DFT results

InGaZnO4 (IGZO) (space group P2/m), point defect Zn_In, cation-ordered cell, minimum-energy defect configuration for every charge state / HSE06 (remark: not checked against measurements) / relaxation volume ΔV_rel of the -1 charge state, Fermi energy at the valence band edge: -4.7 Å3 / relaxation volume (charge state -1, electron reservoir at the CBM): -8.4 Å3 / sensitivity of the defect formation energy to biaxial tensile strain in the (001) plane, charge state -1, electron chemical potential at the VBM: 30 meV/% / strain coefficient of the formation energy for uniaxial stress along [100], tension positive, charge state q = -1, E_F = VBM: 26 meV/%
α-quartz silica (space group P3221), Sn_Si–V_O pair, charge -1, spin 1/2, about C1 symmetry, nucleus: O with 2 Si at 1.61 to 1.63 Å, 3.76 Å from the atom with the most spin / r²SCAN on HSE06 geometries / quadrupolar coupling constant χ of oxygen-17: -4.50 MHz / local spin population from Voronoi analysis: 0.059 electrons
AlN (aluminum nitride), point defect Pd_Al, charge-state-specific ground-state geometry / r²SCAN (remark: not checked against measurements) / algebraically smallest eigenvalue of P_ij, the elastic dipole tensor, in the -1 charge state with E_F at the valence-band edge (positive if the crystal expands): 3.7 eV / intermediate principal value of the elastic dipole tensor (positive = expansive) for charge state -1, Fermi level at the VBM: 12.9 eV / largest elastic dipole eigenvalue at charge -1, Fermi energy at the valence-band maximum (positive if the lattice expands): 18.2 eV
aqueous cleavage of the Si-H bond of Si(OSiH3)3-H (a cluster model of silicon's native oxide) by acid hydrolysis with H3O⁺, associative pathway, 3 additional explicit waters, etchant concentration 1 mol/L / LC-ωPBE-D3(BJ)/SMD//B3LYP-D4 (remark: this method missed its lab check; the change with temperature is unreliable; probably too high, as the hydronium must stay beside the bond) / base-10 logarithm of the per-bond Eyring rate in s⁻¹ at 80 °C and an etchant concentration of 1 mol L⁻¹: -9.8 / base-10 logarithm of the per-bond Eyring rate in s⁻¹ at 160 °C and an etchant concentration of 1 mol L⁻¹: -7.7